Calculated properties

Within DD-RSH-CAM, beryllium at the hafnium position (Be$_{Hf}$) in orthorhombic hafnium(IV) oxide in Pca2$_{1}$, no. 29 (remark: this charge state isn't settled) is found to have a minimum Be–O interatomic distance in charge state -2 of 1.54 Å and a displacement of Be from the lattice site in charge state -2 of 1.05 Å. Within r2SCAN+rVV10, a surface O atom (bonded to Si, and to Hf of the adsorbate; 0.2 Å below the adsorbate-free surface's top heavy atom) beside the adsorbed product of the step O-Hf(C5H5)(NMe2)2* + H → O-Hf(C5H5)(NMe2)(NMeCH2)* + H2 (earlier: HfCp(NMe2)3 binds at O-H and loses NMe2 as HNMe2) on α-cristobalite SiO$_{2}$(101) slab with single (Q3) silanols at a coverage of 4.9 nm⁻² (adsorbate coverage of 0.61 per nm²) (remark: the product may have lower forms) is found to have a d(O–Si) of 1.60 Å and a r(O_surf–Hf_ads) of 1.97 Å. Within LAK on r2SCAN geometries, an O atom (bonded to 1 In, 1 Ga and 1 Zn; 3.13 Å from the defect) at interstitial H (charge -1; as H on metal; nearest metals In at 1.9 Å, In at 2.0 Å, Zn at 3.3 Å, Zn at 3.3 Å and Ga at 3.3 Å) in amorphous-phase InGaZnO$_{4}$ (remark: such values missed their lab check; a learned potential made the glass; usually not the lowest form at this charge) is found to have a ¹⁷O quadrupolar coupling constant C_Q of 5.66 MHz. CH$_{2}$CHCH$_{2}$ adsorbed on Ru(0001) (surface cell area 1.02 nm²) was studied in RPBE//rev-vdW-DF2, where its integral formation energy per adsorbate at 1.0 nm⁻², CH$_{4}$(g)/H$_{2}$(g) references equals 3.03 eV, its integral formation energy per adsorbate at 2.0 nm⁻², CH$_{4}$(g)/H$_{2}$(g) references equals 3.03 eV, its integral formation energy per adsorbate at 2.9 nm⁻², CH$_{4}$(g)/H$_{2}$(g) references equals 3.10 eV, its integral formation energy per adsorbate at 3.9 nm⁻², CH$_{4}$(g)/H$_{2}$(g) references equals 3.23 eV, its integral formation energy per adsorbate at 4.9 nm⁻², CH$_{4}$(g)/H$_{2}$(g) references equals 3.68 eV and its integral formation energy per adsorbate at 5.9 nm⁻², CH$_{4}$(g)/H$_{2}$(g) references equals 4.07 eV. The reaction Ru(EtCp)2 → Ru(EtCp)* + EtCp* (Ru(EtCp)2 = bis(ethylcyclopentadienyl)ruthenium) on bare Mo(110) (1.12 nm² cell) was studied in RPBE//r2SCAN+rVV10 (remark: r2SCAN+rVV10 missed its lab check on barriers; a higher saddle may lie on the way; crowded by its periodic images), where its E$_{TS}$ relative to the separated reactants equals 0.56 eV. Within rev-vdW-DF2, CH3C(CH)NCCH adsorbed on Co/Si-terminated CoSi(100) (remark: this method missed its lab check) is found to have a formation energy E$_{f}$ with respect to gaseous CH$_{4}$, NH$_{3}$ and H$_{2}$ of 5.81 eV. Within HSE06, a substitutional germanium dopant next to carbon in an interstitial position (Ge$_{Si}$–C$_{i}$) in diamond cubic elemental silicon (charge +1, spin 1/2, about Cs symmetry, nucleus: Si with 4 Si at 2.29 to 2.36 Å, 3.39 Å from the atom with the most spin, mean of 2 alike) (remark: sensitive to the k-mesh; rough, as it's sensitive to the k-mesh; the isotropic part lacks core polarization) is found to have a smallest-magnitude principal value of the ²⁹Si hyperfine tensor of -26.8 MHz, a ²⁹Si principal hyperfine coupling constant (intermediate in magnitude) of -27.4 MHz and a largest-magnitude principal component of A(²⁹Si) of -45.0 MHz. Within r2SCAN, a free-standing 1.72 nm thick (110) film of PtAl in P213 (30 atomic layers, both faces Al-terminated and cut 0.65 Å above the next Al/Pt layer, 300 K, current along [001], by projection on atomic spheres) is found to have a layer-resolved ballistic conductance fraction (layer 25 from the top, Al plane) of 0.7 %, a ballistic conductance projected onto layer 26 from the top (Al + Pt), normalized to the total of 5.3 %, a layer-resolved ballistic conductance fraction (layer 27 from the top, Pt plane) of 4.7 %, a layer-resolved ballistic conductance fraction (layer 28 from the top, Pt plane) of 6.5 %, a ballistic conductance projected onto layer 29 from the top (Al + Pt), normalized to the total of 7.3 % and a layer-resolved ballistic conductance fraction (layer 30 from the top, Al plane) of 1.5 %.